Calculated properties

Q: What does DFT-PBEsol give for ordered Sn$_{0.5}$Ge$_{0.5}$S$_{0.5}$Te$_{0.5}$ in R3m, #160?
A: The m$_{e}$* is 0.30 m₀.

Q: What does DFT-r2SCAN give for hexagonal Gd$_{2}$O$_{3}$ in P-3m1, #164 ((0001)-plane biaxial strain: +2%, cell clamped out of plane)?
A: The magnetic moment is 2.80 μB per atom.

Task: estimate the PET-OMAD-S (machine-learned potential) result for ZnSiN$_{2}$ in R3m, #160 ((0001) plane strained biaxially by +0.8%).
Answer: atomic volume 10.6 Å³/atom

Task: estimate the DFT (LDA) result for γ-SnF$_{2}$ in P4$_{1}$2$_{1}$2, #92.
Answer: calculated lowest direct bandgap 3.261 eV